compound & space group & method & result \\
\hline
Sc-Pd-In compound ScPdIn2 & Cmcm & r²SCAN & second-order elastic constant C44 50.1 GPa; second-order elastic constant C55 69.5 GPa; second-order elastic constant C66 26.8 GPa \\
zirconium tin nitride (Zr2SnN) & P6_3/mmc & r²SCAN & second-order elastic constant C11 232 GPa; second-order elastic constant C12 85.3 GPa; second-order elastic constant C13 113 GPa; second-order elastic constant C33 257 GPa; second-order elastic constant C44 92.0 GPa \\
Ti-Mn-Co compound Ti3MnCo2 & P4/mmm & r²SCAN & second-order elastic constant C11 327 GPa; second-order elastic constant C12 92.6 GPa; second-order elastic constant C13 101 GPa; second-order elastic constant C33 283 GPa; second-order elastic constant C44 72.0 GPa; second-order elastic constant C66 79.3 GPa \\
Y2RuGeSi & C2/m & r²SCAN & second-order elastic constant C46 -1.7 GPa \\
V-Cr compound VCr2 & Cmcm & r²SCAN & second-order elastic constant C44 119 GPa; second-order elastic constant C55 59.6 GPa; second-order elastic constant C66 74.0 GPa \\
silver vanadium oxide (AgV2O6) & P-1 & r²SCAN & second-order elastic constant C11 248 GPa; second-order elastic constant C12 95.3 GPa; second-order elastic constant C13 70.6 GPa; second-order elastic constant C22 162 GPa; second-order elastic constant C23 63.0 GPa; second-order elastic constant C33 137 GPa \\
Ni-Pd compound Ni5Pd & Cmmm & r²SCAN & second-order elastic constant C44 122 GPa; second-order elastic constant C55 121 GPa; second-order elastic constant C66 124 GPa \\
NH5FeBP2O9 & P2_1/c & r2SCAN+U & second-order elastic constant C44 25.4 GPa; second-order elastic constant C55 25.2 GPa; second-order elastic constant C66 46.2 GPa; second-order elastic constant C15 22.5 GPa; second-order elastic constant C25 15.3 GPa; second-order elastic constant C35 19.9 GPa \\
Fe-Pd-Cu compound Fe3Pd4Cu & P4/mmm & r²SCAN & second-order elastic constant C11 278 GPa; second-order elastic constant C12 97.2 GPa; second-order elastic constant C13 152 GPa; second-order elastic constant C33 237 GPa; second-order elastic constant C44 91.2 GPa; second-order elastic constant C66 39.4 GPa \\
CrBa3Sb2O9 & P-3m1 & r2SCAN+U & second-order elastic constant C11 280 GPa; second-order elastic constant C12 87.0 GPa; second-order elastic constant C13 84.0 GPa; second-order elastic constant C33 286 GPa; second-order elastic constant C44 94.3 GPa; second-order elastic constant C14 4.3 GPa \\
zirconium niobium antimonide (ZrNb2Sb) & Cmcm & r²SCAN & second-order elastic constant C44 41.7 GPa; second-order elastic constant C55 96.6 GPa; second-order elastic constant C66 46.6 GPa \\
copper scandium sulfide (CuScS2) & C2/m & r²SCAN & second-order elastic constant C11 151 GPa; second-order elastic constant C12 63.8 GPa; second-order elastic constant C13 44.5 GPa; second-order elastic constant C22 164 GPa; second-order elastic constant C23 30.0 GPa; second-order elastic constant C33 116 GPa \\